First-principles data

* rhombohedral GeSb2Te4 [R3m], atomically thin sheet, 2L: HSE (remark: doubtful) electron affinity (EA) 4.15 eV
* orthorhombic ordered Zr0.5Ti0.5O2 (010) surface [P2_12_12], 10.3 Å thick layer: GGA-PBEsol electron affinity (EA) 3.73 eV